gas-phase reaction Y(nPr)Cl2 → YCl2 + nPr; a collision-limit estimate on ωB97M(2)//PBE0-D3(BJ) (remark: not checked against measurements); log₁₀ of the upper-bound high-pressure-limit rate coefficient in s⁻¹ at 200 °C -11.0; log₁₀ of the upper-bound high-pressure-limit rate coefficient in s⁻¹ at 300 °C -5.7; log₁₀ of the upper-bound high-pressure-limit rate coefficient in s⁻¹ at 400 °C -2.0
gas-phase reaction InH2Br → InH2 + Br; a collision-limit estimate on r2SCAN-D4//PBE0-D3(BJ) (remark: not checked against measurements); log₁₀ of the upper-bound high-pressure-limit rate coefficient in s⁻¹ at 200 °C -23.4; log₁₀ of the upper-bound high-pressure-limit rate coefficient in s⁻¹ at 300 °C -16.5; log₁₀ of the upper-bound high-pressure-limit rate coefficient in s⁻¹ at 400 °C -11.7
the gas-phase reaction Y(NHMe)3 → Y(NHMe)2 + NHMe; a collision-limit estimate on r2SCAN-D4//PBE0-D3(BJ) (remark: not checked against measurements); log₁₀ of the upper-bound high-pressure-limit rate coefficient in s⁻¹ at 200 °C -19.3; log₁₀ of the upper-bound high-pressure-limit rate coefficient in s⁻¹ at 300 °C -12.6; log₁₀ of the upper-bound high-pressure-limit rate coefficient in s⁻¹ at 400 °C -7.9
gas-phase reaction [ZrI4]2 → 2 ZrI4; a collision-limit estimate on r2SCAN-D4//PBE0-D3(BJ) (remark: not checked against measurements; at the collision or kT/h limit); log₁₀ of the upper-bound high-pressure-limit rate coefficient in s⁻¹ at 200 °C 13.0